Computed values

* the reaction CH3OH* → CH2OH* + H* on Mo(321) precovered with 2.4 (Cp) per nm², 1.67 nm² cell: harmonic transition-state theory on RPBE//rev-vdW-DF2 (remark: the layer has a lower arrangement that the search missed; any barrier to entering the layer is left out) log₁₀ of the reaction probability per gas-surface collision at 300 °C, without blocking by the layer -14.9
* dissociation of adsorbed HCHO into adsorbed HCO and H on F-precovered Ru(0001) (11.8 F atoms per nm²), cell cross-section 1.02 nm^2: harmonic transition-state theory on RPBE//rev-vdW-DF2 (remark: the barrier may be far too high, as the path may not begin at the reactant's lowest pose; any barrier to entering the layer is left out) log₁₀ of the reaction probability per gas-surface collision at 300 °C, without blocking by the layer -10.4
* reaction Ir(EtCp)(chd)* → Ir(cyclo[C(CHCH3)CHCHCHCH])(chd)* + H* on Ir(211) precovered with 7.7 NH per nm², 1.82 nm² cell, chd: 1,3-cyclohexadiene: harmonic transition-state theory on optB88-vdW//rev-vdW-DF2 (remark: the same calculation in rev-vdW-DF2 missed its lab check on clean surfaces' barriers; may be too fast, as any rise to the separated fragments isn't counted) log₁₀ of the reaction probability per gas-surface collision at 300 °C, without blocking by the layer -0.1
* decomposition of CH<sub>3</sub>CH<sub>2</sub>OH* to CH<sub>3</sub>CHOH* + H* over Rh(111) in the presence of coadsorbed cyclopentadienyl (Cp) at 1.9 nm⁻², cell cross-section 1.57 nm^2: harmonic transition-state theory on RPBE//rev-vdW-DF2 (remark: any barrier to entering the layer is left out) log₁₀ of the reaction probability per gas-surface collision at 300 °C, without blocking by the layer -11.4